Calculations on Sr2WO4S [P2/c] with r²SCAN yield a formation energy of -2.7 eV per atom. With r²SCAN, we obtain for Zr2TiVMo4N3 [P4/mmm] a formation energy of -1.0 eV per atom. Calculations on Al2O2(O2) [P-1] with r²SCAN yield a formation energy of -2.5 eV per atom. With r²SCAN, we obtain for Ti7Mn4Co4Ga [P-43m] a formation energy of -0.3 eV per atom. Calculations on Mg5Cd2Fe2S10 [P-3m1] with r2SCAN+rVV10 yield a formation energy of -1.2 eV per atom. With r2SCAN+rVV10, we obtain for Mg2CoSe3 [R-3m] a formation energy of -1.0 eV per atom. Calculations on Sc3Ge2 [P63/mmc] with r²SCAN yield a formation energy of -0.7 eV per atom. With r2SCAN+rVV10, we obtain for Cs8AuTl6In5 [R-3] a formation energy of -0.3 eV per atom. Calculations on RbB4CN3 [P-6m2] with r2SCAN+rVV10 yield a formation energy of -1.0 eV per atom. With vdW-DF-cx, we obtain for Ac2NI3 [C2/m] a formation energy of -1.6 eV per atom. Calculations on Sr2InAlO5 [P21/c] with r²SCAN yield a formation energy of -2.8 eV per atom. Experiment gives Be3N2 (P63/mmc) a formation enthalpy of -136.5 kcal/mol, or -1.184 eV/atom (β, hexagonal, 298 K). Calculations on hexagonal triberyllium dinitride with r²SCAN yield a formation energy of -1.2 eV per atom. With r²SCAN, we obtain for TiCrSi2 [Cmce] a formation energy of -0.5 eV per atom. Calculations on C3Sb5As [P-3] with r2SCAN+rVV10 yield a formation energy of 0.0 eV per atom. With r2SCAN+rVV10, we obtain for zirconium dicarbonate [Pa-3] a formation energy of -2.2 eV per atom. Calculations on Mg3Au2Al5 [C2/c] with r²SCAN yield a formation energy of -0.3 eV per atom. Calculations on Mn2IrAl [P4/mmm] with r²SCAN yield a formation energy of -0.5 eV per atom. Calculations on MnNbO4 [I41md] with r2SCAN+U yield a formation energy of -2.6 eV per atom. With r2SCAN+U, we obtain for Fe2Si2O7 [Aea2] a formation energy of -2.4 eV per atom. With r²SCAN, we obtain for PdSc2O4 [Cmce] a formation energy of -2.8 eV per atom. Calculations on Y2CoRu2 [Cmce] with r²SCAN yield a formation energy of -0.2 eV per atom. With r2SCAN+rVV10, we obtain for needle-like strontium hafnium selenide [Pnma] a formation energy of -1.9 eV per atom. Measurements on Sc2O3 (C-type (bcc), Ia-3) find a formation enthalpy of -1909 kJ/mol (298.15 K). With r2SCAN+U, we obtain for Sc2O3 [R-3] (no spin) a formation energy of -3.9 eV per atom. Calculations on Y2PtSe4 [Pbam] with r2SCAN+rVV10 yield a formation energy of -1.6 eV per atom.